First-principles data

Cs2GeSe4 [C2/m] was studied in r²SCAN+rVV10, where its theoretical lowest direct bandgap equals 2.08 eV.
Li2Cr2O7·2H2O [C2/c] was studied in r²SCAN, where its electron mass 17° off the [101] direction equals 4.5 m0, its me*[010] equals 8.6 m0 and its electron mass 12° off the [10−1] direction equals 8.8 m0.
Cs2LiCaI5 [Cmc2_1] was studied in r²SCAN+rVV10, where its electric field gradient Vzz at Li equals 0.087 ×10²¹ V/m², its quadrupole asymmetry parameter for lithium equals 0.60, its Li quadrupolar coupling constant CQ (absolute value) equals 0.084 MHz, its maximum lithium nuclear quadrupole resonance (NQR) frequency equals 0.045 MHz, its electric field gradient Vzz at Ca equals -1.37 ×10²¹ V/m² and its quadrupole asymmetry parameter for calcium equals 0.75.
Within HSE06, SrCu2O3 [Cmmm] is found to have a theoretical E_gap of 3.21 eV.
Within r²SCAN, potassium graphite (KC8) is found to have an absorption cross section per particle volume (C_abs/V) for a small sphere immersed in water, 400 to 700 nm of 33 μm²/μm³ and an absorption cross section per particle volume (C_abs/V) for a small sphere immersed in water, 700 to 1350 nm of 7.2 μm²/μm³.
rhombohedral Mn5Al8 was studied in r²SCAN, where its shear modulus equals 62.2 GPa, its E-modulus equals 151 GPa, its transverse contraction ratio equals 0.21, its mass per unit volume equals 4.33 g/cc, its B equals 86.9 GPa and its universal anisotropy factor AU equals 0.02.
NbVMo6 [P4/mmm] was studied in r²SCAN, where its C11 equals 385 GPa, its C12 equals 218 GPa, its C13 equals 152 GPa, its C33 equals 454 GPa, its C44 equals 86.2 GPa and its C66 equals 153 GPa.
Within r²SCAN+rVV10 shifted to the HSE06 gap, Rb3Na3MgBr8 [R-3m] is found to have a direct optical absorption onset E_onset at 1 μm⁻¹ of 5.29 eV, a theoretical absorption edge offset above Eg of 0.03 eV, a direct optical absorption onset E_onset at 10 μm⁻¹ of 6.26 eV, a direct optical absorption coefficient α at λ = 589 nm of 0.00 per μm and a maximum theoretical PV efficiency for a 0.5-micrometer-thick absorber (direct absorption only) of 0.0 %.